Calculated properties

Compound; System; Functional; Remark; Energy difference from the wurtzite phase, E − E_wurtzite [meV per formula unit]
zinc-blende-type AlN alloyed with Zn and Mo at cation fractions of 6.25% and 2.08%, respectively; stress-free, one quasi-random Al44Zn3MoN48 cell; r2SCAN meta-GGA; not checked against measurements; 29.1
h-BN-like bulk AlN (layers kept flat) with 50 cat.% Sc filling consecutive basal planes one at a time; stress-free, Al24Sc24N48 cell; HSE06 on r2SCAN+rVV10 geometries; not checked against measurements; -31.9
GaN in the flat-layer P6_3/mmc-type hexagonal structure (planarity imposed), with Zn on 12.5% and Hf on 12.5% of cation sites; stress-free, one quasi-random Ga36Zn6Hf6N48 cell; r2SCAN+rVV10; not checked against measurements; 312.9
NaCl-type AlN with B substituting 4.17% of the cations; stress-free, one quasi-random Al46B2N48 cell; DFT (PBEsol); the same calculation in r2SCAN+rVV10 missed its lab check; 264.4